First-principles data

A C atom (in C6H18N3Ti; bonded to 3 H and N; one of 6 alike) of the adsorbed product of the step O-H* + Ti(NMe2)4 → O-Ti(NMe2)3* + HNMe2 on hydroxylated hexagonal La2O3(0001), with 10.0 OH per nm² (coverage 0.83 per nm²) was studied in r²SCAN ΔSCF on r²SCAN+rVV10 geometries (remark: not checked against measurements; one of several forms of this termination; the surface is metastable, as it has a lower form; the product may have lower forms), where its initial-state part of the C 1s shift (relative to C bonded to 3 H and N in gaseous Ti(NMe2)4, a mean over 8 such atoms) equals -0.62 eV.
A C atom (bonded to N and 3 C; one of 2 alike) of intact adsorbed W(NtBu)2(NMe2)2 on structurally distorted (100)-oriented cubic TaN with a bare surface (at a coverage of 0.65/nm²) was studied in r²SCAN ΔSCF on r²SCAN+rVV10 geometries (remark: not checked against measurements; the thin slab distorts; the surface is metastable, as it has a lower form; the slab is probably too thin, so it may be 0.4 eV off; at best metastable, as a reacted form is lower; a bond of the surface opens), where its initial-state part of the C 1s shift (relative to C bonded to N and 3 C in gaseous W(NtBu)2(NMe2)2, after adding the adsorbate-free surface's work function) equals 0.45 eV.